First-principles data

At the r2SCAN+U level, rhombohedral LiNd2FeO6 (R-3) shows an electron mass (in the ab plane) of 4.0 m_e and an electron mass (along c) of 2.0 m_e.

At the r2SCAN+U shifted to the HSE06 gap level, orthorhombic BaYb2CoO5 (Pnma) shows an onset of direct absorption at 1 per μm of 3.39 eV, a calculated onset above band gap of 0.05 eV, an onset of direct absorption at 10 per μm of 3.48 eV, a direct absorption at 589 nm of 0.00 per μm and an efficiency of an ideal solar cell 0.5 μm thick by direct absorption of 1.7 %.

According to r2SCAN+rVV10, In3SnBi4 (C2/m) has a states at the Fermi level per eV per atom of its element (In 5s) of 0.12, a states at the Fermi level per eV per atom of its element (In 5p) of 0.24, a states at the Fermi level per eV per atom of its element (Sn 5s) of 0.089, a states at the Fermi level per eV per atom of its element (Sn 5p) of 0.34, a states at the Fermi level per eV per atom of its element (Bi 6s) of 0.031 and a states at the Fermi level per eV per atom of its element (Bi 6p) of 0.50.

At the r2SCAN + spin-orbit coupling level, monoclinic RbKNaBP2 (C2/m) shows a valence spin splitting of 0.00 meV, a valence spin splitting coefficient α of 0.00 eV Å, a conduction spin splitting of 0.00 meV and a conduction spin splitting coefficient α of 0.00 eV Å.

According to r2SCAN shifted to the HSE06 gap, tetragonal AgV2F11 (I4/mcm) has an onset of direct absorption at 1 per μm of 2.86 eV, a calculated onset above band gap of 0.05 eV, an onset of direct absorption at 10 per μm of 2.95 eV, a direct absorption at 589 nm of 0.00 per μm and an efficiency of an ideal solar cell 0.5 μm thick by direct absorption of 5.6 %.

At the r2SCAN+rVV10 shifted to the HSE06 gap level, orthorhombic Fr2Se3 (Cmc2_1) shows a refractive index at 589 nm (along a) of 2.95, a refractive index at 589 nm (along b) of 2.11 and a refractive index at 589 nm (along c) of 2.31.

According to r2SCAN+rVV10, tetragonal Cs2ReBr5Cl (I4mm) has a distance to the next valence band of its spin of 0.11 eV.

At the r2SCAN+U level, La2CoInO6 (P21/c) shows a mean electron mass of 1.40 m_e.